First-principles data

α-cristobalite SiO$_2$(101) slab with single (Q3) silanols at a coverage of 4.9 nm⁻², Cl atom (in C2H6ClSi; bonded to Si; accepting 2 H bonds from O) of the adsorbed product of the step O-H* + SiMe3Cl → O-SiMe2Cl* + CH4, coverage 0.61 per nm² | HSE06 ΔSCF on r2SCAN+rVV10 geometries (remark: its lab check passed, but had no case like this; the product may have lower forms) | Cl 2p3/2 binding energy (referenced to the vacuum level of the adsorbate-free surface, calibrated to one measured line): 205.88 eV
clean Ir(111), Cl atom (in Cl4Ta; bonded to Ta, and to Ir of the surface; one of 3 alike) of the adsorbed product of the step TaCl5 → TaCl4* + Cl*, coverage 0.98 per nm² | PBEsol ΔSCF on r2SCAN+rVV10 geometries (remark: its lab check passed, but had no case like this; the product may have lower forms) | Cl 2p3/2 core-level binding energy (CLBE, Fermi-level reference, aligned to one measured peak): 198.74 eV
bare rutile TiO2(110), Cl atom (bonded to Ti of the surface) of the adsorbed product of the step HfCl4 → HfCl3* + Cl*, coverage 0.87 per nm² | PBEsol ΔSCF on r2SCAN+rVV10 geometries (remark: its lab check passed, but had no case like this; the product may have lower forms) | Cl 2p3/2 binding energy (referenced to the vacuum level of the adsorbate-free surface, calibrated to one measured line): 203.91 eV
bare GaAs (110) substrate, Cl atom (in ClH2Si; bonded to Si) of reacted SiH2Cl2 (split into ClH2Si (on As) and Cl (on Ga)), coverage 0.74 per nm² | PBEsol ΔSCF on r2SCAN+rVV10 geometries (remark: its lab check passed, but had no case like this; other products may be lower) | Cl 2p3/2 binding energy (referenced to the vacuum level of the adsorbate-free surface, calibrated to one measured line): 204.78 eV
amorphous InGaZnO4 with 6.9 OH per nm², Cl atom (bonded to Ta, and to In of the surface) of intact adsorbed TaCl5, coverage 0.86 per nm² | r2SCAN ΔSCF on r2SCAN+rVV10 geometries (remark: its lab check passed, but had no case like this; one small patch, and a learned potential made the glass; the surface is metastable, as it has a lower form; at best metastable, as a reacted form is lower; a bond of the surface opens) | Cl 2p3/2 binding energy (referenced to the vacuum level of the adsorbate-free surface, calibrated to one measured line): 203.70 eV
clean Ru(0001), Cl atom (bonded to 3 Ru of the surface; one of 2 alike) of the adsorbed product of the step MoO2Cl* → MoO2* + Cl* (earlier: MoO2Cl2 dissociates at its bond to Cl), coverage 0.99 per nm² | RPBE ΔSCF on r2SCAN+rVV10 geometries (remark: its lab check passed, but had no case like this; the product may have lower forms) | Cl 2p3/2 core-level binding energy (CLBE, Fermi-level reference, aligned to one measured peak): 198.85 eV
bare RuAl(110), Cl atom (bonded to W, and to Al and Ru of the surface) of intact adsorbed WOCl4, coverage 1.00 per nm² | RPBE ΔSCF on r2SCAN+rVV10 geometries (remark: its lab check passed, but had no case like this; at best metastable, as a reacted form is lower) | Cl 2p3/2 core-level binding energy (CLBE, Fermi-level reference, aligned to one measured peak): 198.58 eV
clean Ge(100)-p(2×2) surface with asymmetric dimers, Cl atom (bonded to Ge of the surface) of reacted SiCl4 (split into Cl3Si (on Ge) and Cl (on Ge)), coverage 0.78 per nm² | PBEsol ΔSCF on r2SCAN+rVV10 geometries (remark: its lab check passed, but had no case like this; other products may be lower) | Cl 2p3/2 binding energy (referenced to the vacuum level of the adsorbate-free surface, calibrated to one measured line): 203.05 eV